* SiO2 (amorphous, F coverage 4.1 nm⁻²), band of the Si-F stretch of F bonded to Si (4 modes per cell), cell covering 1.5 square nanometres: DFT-PBEsol (remark: one small patch, and a learned potential made the glass) d_avg of the bonds involved in the stretching mode 1.581 Å